r2SCAN molecular dynamics predicts that a recoiling Si atom in Si in Fd-3m (bonded to 4 Si, 144-atom cell at 0 K, kicked along [-0.49 -1 -0.87], 56° from pointing at a bonded neighbour, on a line that passes 1.4 Å from the Si atom 3.6 Å ahead) (remark: not checked against measurements; may be too low, as the damage wasn't relaxed; from the kinematics of one head-on collision with a free atom) has an E_min of Xe ions to transfer Ed (any surviving defect) of 31.0 eV and a minimum incident electron energy to transfer the threshold displacement energy (any surviving defect) of 194 keV.

r2SCAN molecular dynamics gives a recoiling C atom in C in Fd-3m (bonded to 4 C, 184-atom cell at 0 K, kicked about 3° off [100], 52° from pointing at a bonded neighbour, on a line that passes 0.2 Å from the C atom 3.5 Å ahead) (remark: not checked against measurements; from the kinematics of one head-on collision with a free atom) an E_min of Xe ions to transfer Ed (any surviving defect) of 101 eV and a minimum incident electron energy to transfer the threshold displacement energy (any surviving defect) of 149 keV.